According to LDA, Ca2RuN2 [I4/mmm] has a calculated band gap of 0.0 eV.

In experiments on unstrained Ti3Sn (P63/mmc), the density is 6 g/cm³. At the r2SCAN level, Ti$_3$Sn [Pm$\bar{3}$m, no. 221] (biaxial ε$_∥$ = -1.6%, (001) plane) shows a density of 6.121 g/cm³, a mean distance to the nearest neighbour of 2.891 Å, a shortest distance from Sn to its first shell of neighbours of 2.891 Å, a longest distance from Sn to its first shell of neighbours of 2.951 Å and a strain normal to the (001) plane of 2.479 %.

According to r2SCAN, Ag$_4$CaBi$_2$ [R$\bar{3}$m, no. 166] has a density of 9.019 g/cm³, a mean distance to the nearest neighbour of 2.963 Å, a lattice constant a of 4.803 Å, a lattice constant c of 24.60 Å and a mean distance from the Bi site to its 10 nearest neighbours of 3.137 Å.

According to SevenNet-0+D3(BJ) (machine-learned potential), LuZr$_2$NbO$_8$ [I$\bar{4}$, no. 82] has a formation energy of -3.3 eV per atom.

According to r²SCAN+rVV10, Y2O2IBr [C2/m] has a formation energy of -3.2 eV per atom.

At the r2SCAN level, AuCuIn$_2$O$_4$ [P$\bar{6}$m2, no. 187] (at 4 GPa) (remark: without LO-TO splitting) shows a highest zone-center phonon of 730 cm⁻¹.

According to PET-OMat-S (machine-learned potential), Pt$_4$Cu [I4/mmm, no. 139] has a formation energy of -0.1 eV per atom.

According to PET-OMAD-S (machine-learned potential), La4NAsSb2 [P2/m] has a lowest optical phonon at the zone centre (negative if imaginary) of -160.9 cm⁻¹.